Co2Ge3Se3 (R-3) / DFT-r2SCAN / electron mass (in the ab plane): 1.8 m_e / electron mass (along c): 1.5 m_e
Li4PmHo3Se8 (R-3m) / DFT-r2SCAN / electron mass (in the ab plane): 0.45 m_e / electron mass (along c): 0.60 m_e
LaTiOsO6 (P312) / DFT-r2SCAN / electron mass (in the ab plane): 14 m_e
Li3NpS4 (P2/c) / DFT-r2SCAN / electron mass (along c): 3.8 m_e / electron mass (along b): 4.8 m_e